DFT results

compound & space group & functional & average electron effective mass [m₀] \\
\hline
CsCaDyCl6 & P312, trigonal & r2SCAN+rVV10 & 4.90 \\
Cs2AgYBr6 & Fm-3m, cubic & r2SCAN+rVV10 & 0.45 \\
SrVI4 & C2/m, monoclinic & r2SCAN+U+rVV10 & 2.60 \\
RbCl3 & Pnma, orthorhombic & r2SCAN+rVV10 & 13.00 \\